{"compound": "PrYNBr3", "space_group": "No. 12", "method": "r²SCAN+rVV10", "volume [Å³/atom]": 27}